Computed values

Nb4N3 [I4/mmm], solute K atoms, rich limits set by the pure elements or spontaneous vacancies, ignoring other compounds by r2SCAN meta-GGA (remark: this method missed its lab check; this route is in doubt) => Nb-rich equilibrium activation enthalpy of diffusion via V_Nb, with its most stable site as the zero of energy 5.15 eV, equilibrium activation energy for diffusion by the Nb vacancy mechanism, relative to its most stable site (N-rich limit) 3.52 eV